Computed values

Formula & Symmetry & System & Functional & Result & experimental value \\
\hline
C7H8S & P21 & - & rVV10 & density 1.268 g/cm³; mean distance to the nearest neighbour 1.146 Å; lattice constant a 5.281 Å; lattice constant b 5.140 Å; lattice constant c 12.02 Å; β of the conventional cell 94.45 ° & - \\
monoclinic ZrMoSe4 & Cm & - & r2SCAN+D3(BJ) & density 6.212 g/cm³; mean distance to the nearest neighbour 2.575 Å; lattice constant a 12.91 Å; lattice constant b 3.473 Å; lattice constant c 6.090 Å; β of the conventional cell 100.0 ° & - \\
Pt2NiTi3 & R3m & - & r2SCAN & density 9.252 g/cm³; mean distance to the nearest neighbour 2.510 Å; lattice constant a 4.157 Å; lattice constant c 21.31 Å; mean distance from the Ti site to its first shell of neighbours 2.785 Å & - \\
rhombohedral Ti3Ag3Pd2 & R-3m & - & r2SCAN & density 8.611 g/cm³; mean distance to the nearest neighbour 2.846 Å; lattice constant a 5.692 Å; lattice constant c 14.02 Å; mean distance from the Pd site to its 12 nearest neighbours 2.851 Å & - \\
Ca5Cd & C2/m & - & r2SCAN & density 2.275 g/cm³; mean distance to the nearest neighbour 3.399 Å; lattice constant a 13.38 Å; lattice constant b 4.053 Å; lattice constant c 8.973 Å; β of the conventional cell 110.1 ° & - \\
rhombohedral InGa4Al2Sb7 & R3m & - & r2SCAN & density 5.146 g/cm³; mean distance to the nearest neighbour 2.672 Å; lattice constant a 4.393 Å; lattice constant c 75.32 Å; mean distance from the Sb site to its 4 nearest neighbours 2.691 Å & - \\
cubic Ca6AlSnO2 & Fm-3m & -1.5% (001) biaxial strain & r2SCAN & density 3.138 g/cm³; mean distance to the nearest neighbour 2.588 Å; shortest distance from Sn to its first shell of neighbours 3.362 Å; longest distance from Sn to its first shell of neighbours 3.412 Å; strain normal to the (001) plane 1.445 % & - \\
NbMoN2 & Pmma & - & r2SCAN & density 8.652 g/cm³; mean distance to the nearest neighbour 2.200 Å; lattice constant a 5.751 Å; lattice constant b 2.908 Å; lattice constant c 4.977 Å; mean distance from the Nb site to its 6 nearest neighbours 2.207 Å & - \\
ReMo3S8 & Imm2 & - & r2SCAN+D3(BJ) & density 5.669 g/cm³; mean distance to the nearest neighbour 2.389 Å; lattice constant a 3.161 Å; lattice constant b 24.61 Å; lattice constant c 5.502 Å; mean distance from the Re site to its 6 nearest neighbours 2.385 Å & - \\
trigonal Li2ThN2 & P-3m1 & - & HSE06 & density 7.085 g/cm³; mean distance to the nearest neighbour 2.101 Å; lattice constant a 3.673 Å; lattice constant c 5.496 Å; mean distance from the N site to its 7 nearest neighbours 2.343 Å & Li2ThN2 (P-3): density = 6.98 g/cm³ (X-ray density) \\
YZr2Au3 & P4/mmm & - & r2SCAN & density 11.39 g/cm³; mean distance to the nearest neighbour 2.968 Å; lattice constant a 3.529 Å; lattice constant c 10.09 Å; mean distance from the Zr site to its 14 nearest neighbours 3.166 Å & - \\
tetragonal Li2YSbS4 & I-4m2 & - & r2SCAN & density 3.599 g/cm³; mean distance to the nearest neighbour 2.712 Å; lattice constant a 5.424 Å; lattice constant c 11.07 Å; mean distance from the Sb site to its 6 nearest neighbours 2.715 Å & - \\
Cd3MnTe4 & R3m & spins alternating (0001) planes & r2SCAN & density 5.430 g/cm³; mean distance to the nearest neighbour 2.805 Å & - \\
tetragonal Ag4Ni4Bi & I4/mmm & - & r2SCAN & density 10.41 g/cm³; mean distance to the nearest neighbour 2.531 Å; lattice constant a 8.223 Å; lattice constant c 4.130 Å; mean distance from the Ni site to its 12 nearest neighbours 2.740 Å & - \\
orthorhombic Rh2Ni12CuAg & Cmmm & - & r2SCAN & density 9.735 g/cm³; mean distance to the nearest neighbour 2.454 Å; lattice constant a 7.039 Å; lattice constant b 10.21 Å; lattice constant c 5.132 Å; mean distance from the Rh site to its 12 nearest neighbours 2.557 Å & - \\
SrLa2Zn3Ag3 & P-62m & - & r2SCAN & density 6.642 g/cm³; mean distance to the nearest neighbour 2.880 Å; lattice constant a 8.008 Å; lattice constant c 3.985 Å; mean distance from the Zn site to its 3 nearest neighbours 2.669 Å & - \\